Ge5Si7 (P2), neutral Ge vacancy (site 3 of 3), 48-atom cell, Ge-rich by HSE06 (remark: doubtful: it includes the strain energy of another functional's geometry) -> ΔEf 4.17 eV
Nb6NiAu (Pm-3, cubic), neutral nickel antisite on the niobium site, pure-element reservoirs, 32-atom supercell by HSE06 (remark: doubtful: it includes the strain energy of another functional's geometry) -> ΔEf 0.37 eV
ordered Hg0.125Zn0.875S (Cm, monoclinic), neutral sulfur vacancy (site 3 of 8), pure-element reservoirs, 32-atom supercell by HSE06 (remark: doubtful: it includes the strain energy of another functional's geometry) -> ΔEf 3.86 eV
Ca2MnSbO6 (C2/m), neutral O vacancy (3-fold site), 40-atom cell, from the pure elements by r²SCAN (remark: not the ground state) -> ΔEf 3.58 eV
PbCdBr2I2 (C2/m, monoclinic), neutral lead vacancy, pure-element reservoirs, 36-atom supercell by r²SCAN (remark: doubtful: it includes the strain energy of another functional's geometry) -> ΔEf 4.16 eV
In6P2AsSb3 (Pmm2), neutral As-on-P antisite (site 2 of 2), 24-atom cell, from the pure elements by HSE06 (remark: doubtful: it includes the strain energy of another functional's geometry) -> ΔEf -0.16 eV
Hf2Ti2VN5 (R-3m, rhombohedral), neutral vanadium vacancy, pure-element reservoirs, 40-atom supercell by r²SCAN (remark: doubtful) -> ΔEf 1.59 eV
KBiSSe (R3m, rhombohedral), neutral selenium vacancy, pure-element reservoirs, 28-atom supercell by r²SCAN+rVV10 -> ΔEf 2.46 eV
Mo4S3Se2Te3 (Pm, monoclinic), neutral molybdenum vacancy (next to 4 S and 2 Te), pure-element reservoirs, 24-atom supercell by TM (remark: doubtful: it includes the strain energy of another functional's geometry) -> ΔEf 4.96 eV
LaLuCu2O2Se2 (P4mm, tetragonal), neutral copper antisite on the lutetium site, pure-element reservoirs, 32-atom supercell by r²SCAN+D3(BJ)-ATM -> ΔEf 7.42 eV
ordered Cd0.5Hg0.5Te (P3m1, trigonal), neutral cadmium antisite on the tellurium site (site 6 of 6), pure-element reservoirs, 36-atom supercell by MACE-MPA-0 (machine-learned potential) -> ΔEf 1.70 eV
ScIrCoB2 (I-4m2, tetragonal), neutral cobalt vacancy, pure-element reservoirs, 25-atom supercell by OFR2 (remark: doubtful: it includes the strain energy of another functional's geometry) -> ΔEf 2.13 eV